DFT results

Formula	Symmetry	Case	Functional	Volume [Å³ per atom]
orthorhombic Ca2RhNiZn	Imm2	at 6 GPa	GGA-PBEsol	17.7
trigonal ordered Hf0.5Zr0.5N	P-3m1	-	GGA-PBEsol	11.6
trigonal AcScTeO6	P312	-	r2SCANh	14.7
tetragonal ordered CuGa0.5Al0.5S2	I-4	-	r2SCAN meta-GGA	18.5